{"formula": "bare Co(0001)", "case": "C atom (bonded to 3 H and N; one of 6 alike) of intact adsorbed SiH(NMe2)3, coverage 1.19 per nm²", "xc": "PBEsol ΔSCF on r²SCAN+rVV10 geometries", "remark": "not checked against measurements; at best metastable, as a reacted form is lower; the hole is probably overscreened in this small cell", "EB(C 1s) + Φ(adsorbate-free surface) − EB(C 1s, C bonded to 3 H and N in gas-phase SiH(NMe2)3) [eV]": -0.15}
{"formula": "IrAl", "sg": "No. 221", "case": "one I atom captured by the Al monovacancy, I coordination: 8 Ir + 6 Al", "xc": "RPBE on rescaled r²SCAN geometries", "remark": "not checked against measurements; the real crystal is probably full of vacancies, unlike this ideal one; the small cell strains the interstitial, raising its energy", "interstitial I–vacancy binding energy without zero-point correction (positive = attractive) [eV]": 6.52, "I–vacancy binding energy (relative to interstitial I, positive for attraction, with r2SCAN ZPE correction) [eV]": 6.54}